Computed values

rhombohedral Li2CaTeI2 [R3m] / r²SCAN+rVV10 with independent particles and HSE06's gap, at long wavelengths / IPA birefringence Δn(0) in the static limit: 0.026 / zero-frequency IPA refractive index n(0): 2.02
β-ZrNCl / r²SCAN+rVV10 with independent particles and HSE06's gap, at long wavelengths / IPA birefringence Δn(0) in the static limit: 0.117 / zero-frequency IPA refractive index n(0): 2.31
InGa2Se3 [Cmcm] / r²SCAN+rVV10 with independent particles and HSE06's gap, at long wavelengths / IPA birefringence Δn(0) in the static limit: 0.008 / zero-frequency IPA refractive index n(0): 2.70
Ca3Zn2As2H4 [I4/mmm] / r²SCAN with independent particles and r²SCAN's gap, at long wavelengths / IPA birefringence Δn(0) in the static limit: 0.016 / zero-frequency IPA refractive index n(0): 2.83
orthorhombic Sr5Hg7Ti12O36 [Immm] / r²SCAN with independent particles and HSE06's gap, at long wavelengths / IPA birefringence Δn(0) in the static limit: 0.038 / zero-frequency IPA refractive index n(0): 2.45
triclinic CsBrCl4 [P-1] / r²SCAN+rVV10 with independent particles and HSE06's gap, at long wavelengths / IPA birefringence Δn(0) in the static limit: 0.566 / zero-frequency IPA refractive index n(0): 1.97
chalcopyrite ZnSnAs2 [I-42d] / r²SCAN+rVV10 with independent particles and HSE06's gap, at long wavelengths / IPA birefringence Δn(0) in the static limit: 0.028 / zero-frequency IPA refractive index n(0): 3.52
tetragonal BaBeS2 [I-4m2] / r²SCAN+rVV10 with independent particles and HSE06's gap, at long wavelengths / IPA birefringence Δn(0) in the static limit: 0.008 / zero-frequency IPA refractive index n(0): 2.36